Calculated properties

A Hf_Ti center in Ti₂AlN [P6₃/mmc, No. 194] was studied in PBEsol on r2SCAN geometries (remark: not checked against measurements), where its solution energy (against bulk Hf and bulk Ti) equals 0.49 eV.
Y on Si's site in Pd2Si [P-62m] (the lowest of the inequivalent sites, rich limits set by the pure elements or spontaneous vacancies, ignoring other compounds) was studied in r²SCAN (remark: not checked against measurements), where its solution energy (Pd-rich, Y from bulk Y) equals -2.02 eV and its solution energy (Si-rich, Y from bulk Y) equals 0.06 eV.
P trapped at a vacancy of Mo in MoSi2 [I4/mmm] (P next to 7 Si and 1 Mo, including the vacancy's formation, P taken from P2 gas, removed Mo referred to the pure element) was studied in r²SCAN (remark: not checked against measurements; vacancy energies converge slowly with the cell's size in this crystal), where its solution energy (without zero-point energy) equals 4.93 eV and its solution energy (with zero-point energy) equals 4.96 eV.
an extra Ru atom in amorphous Sc2O3 (charge +4, Fermi level at mid-gap, mean over cells' lowest sites) was studied in DD-PBE0 on r2SCAN geometries (remark: not checked against measurements; a learned potential made the glass), where its solution energy (against a free Ru atom) equals -2.11 eV.
Within r²SCAN, an Ag atom inserted into amorphous Ga₂O₃ (q = +1, midgap Fermi level, mean over the most stable site in each supercell) (remark: not checked against measurements; a learned potential made the glass) is found to have a solution energy (against bulk Ag) of -0.02 eV and a solution energy (against a free Ag atom) of -2.89 eV.
Within rev-vdW-DF2 on r2SCAN+rVV10 geometries, one Kr atom in amorphous phase of GeS₂ (most favorable site in one cell, center to nearest glass atom 3.35 Å before insertion, shortest contact after insertion 3.43 Å for Kr–S) (remark: not checked against measurements; a learned potential made the glass) is found to have a solution energy (from the free gas, negative if bound) of -0.18 eV.
Within r²SCAN, a Mn_B center in NbB₂ [P6/mmm, No. 191] (remark: not checked against measurements; the ideal crystal is unstable in this method) is found to have a solution energy (against bulk Mn and bulk B) of 2.14 eV.
Within r2SCAN+rVV10 on rescaled r2SCAN geometries, fluorine trapped by the silicon vacancy in NiSi₂ [Fm3̄m, No. 225] (F coordinated by 1 Si and 1 Ni, vacancy formation energy included, F from HF releasing H₂, removed Si referenced to elemental Si) (remark: not checked against measurements) is found to have a solution energy (without zero-point energy) of 1.58 eV and a solution energy (with zero-point energy from r2SCAN) of 1.53 eV.
Cr on Ta's site in TaC [Fm-3m] (rich limits set by the pure elements or spontaneous vacancies, ignoring other compounds) was studied in r²SCAN (remark: not checked against measurements), where its solution energy (Ta-rich, Cr from bulk Cr) equals 0.60 eV and its solution energy (C-rich, Cr from bulk Cr) equals -0.03 eV.
Within optB86b-vdW on r2SCAN geometries, a Cd_P center in MoP [P6̄m2, No. 187] (remark: not checked against measurements) is found to have a solution energy (against bulk Cd and bulk P) of 3.83 eV.
Within r2SCAN+rVV10 on rescaled r2SCAN geometries, interstitial O in ZrB2 [P6/mmm] (most stable site, O taken from O2 gas) (remark: not checked against measurements) is found to have a solution energy (without zero-point energy) of 1.21 eV and a solution energy (with zero-point energy from r2SCAN) of 1.29 eV.
Within HSE06 on r2SCAN geometries, an additional antimony atom in an amorphous SiBCN matrix containing 8% hydrogen (q = -1, midgap Fermi level, mean over the most stable site in each supercell) (remark: not checked against measurements; the glass is a bond-switching model; the guest binds to a flaw of the glass in some cells; the glass settled further in some cells; charge or spin leaves the guest in some cells; an electronic state is unsure) is found to have a solution energy (against a free Sb atom) of -0.70 eV.
one Ta atom dissolved in the fluorosilicate dielectric (SiOF) with 7% F (q = +3, midgap Fermi level, mean over the most stable site in each supercell) was studied in r²SCAN (remark: not checked against measurements; the glass is a bond-switching model), where its solution energy (against bulk Ta) equals 7.27 eV and its solution energy (against a free Ta atom) equals -0.65 eV.
Within r²SCAN, Cr on Ru's site in RuTi [Pm-3m] (remark: not checked against measurements) is found to have a solution energy (against bulk Cr and bulk Ru) of 1.61 eV.
an extra Sn atom in silicon-rich hydrogenated amorphous silicon nitride (SiN:H) with 13% H (charge +1, Fermi level at mid-gap, mean over cells' lowest sites) was studied in PBEsol on r2SCAN geometries (remark: not checked against measurements; the glass is a bond-switching model), where its solution energy (against bulk Sn) equals 2.28 eV and its solution energy (against a free Sn atom) equals -1.29 eV.
An Y_Rh center in Rh [Fm3̄m, No. 225] was studied in r²SCAN (remark: not checked against measurements), where its solution energy (against bulk Y) equals -1.05 eV.
Interstitial P in MoN [Pnma] (most stable site, P taken from P2 gas) was studied in RPBE on rescaled r2SCAN geometries (remark: not checked against measurements; the defect's cell may have distorted, which slightly raises its energy; the small cell strains the interstitial, raising its energy), where its solution energy (without zero-point energy) equals 3.54 eV and its solution energy (with zero-point energy from r2SCAN) equals 3.61 eV.
Within r²SCAN, Cu on Al's site in Ru2Al3 [I4/mmm] (the lowest of the inequivalent sites, rich limits set by the pure elements or spontaneous vacancies, ignoring other compounds) (remark: not checked against measurements) is found to have a solution energy (Ru-rich, Cu from bulk Cu) of 0.57 eV and a solution energy (Al-rich, Cu from bulk Cu) of 1.84 eV.
Sc on Hf's site in HfC [Fm-3m] was studied in PBEsol on r2SCAN geometries (remark: not checked against measurements), where its solution energy (against bulk Sc and bulk Hf) equals 1.08 eV.
Nb on Ti's site in TiC [Fm-3m] was studied in PBEsol on r2SCAN geometries (remark: not checked against measurements), where its solution energy (against bulk Nb and bulk Ti) equals 0.22 eV.
The bound vacancy–bromine pair in Al [Fm3̄m, No. 225] (vacancy creation plus Br insertion beside 12 Al, HBr dissociating to supply Br and give off H₂) was studied in PBEsol on rescaled r2SCAN geometries (remark: not checked against measurements), where its solution energy (without zero-point energy) equals 1.99 eV and its solution energy (with zero-point energy from r2SCAN) equals 1.98 eV.
Within HSE06 on r2SCAN geometries, an Pt atom inserted into amorphous Si₂N₂O (q = +1, midgap Fermi level, mean over the most stable site in each supercell) (remark: not checked against measurements; a learned potential made the glass; the guest binds to a flaw of the glass in some cells) is found to have a solution energy (against a free Pt atom) of -2.01 eV.
Within RPBE on r2SCAN geometries, an Mg atom inserted into amorphous Ni₆₀Nb₄₀ (inserted into the largest voids, then relaxed, average over sites) (remark: not checked against measurements; a learned potential made the glass) is found to have a solution energy (against bulk Mg) of 1.00 eV.
Interstitial Mg in Ni3Si [Pm-3m] was studied in optB86b-vdW on r2SCAN geometries (remark: not checked against measurements; it pushes an atom of Ni off its site), where its solution energy (against bulk Mg) equals 3.65 eV.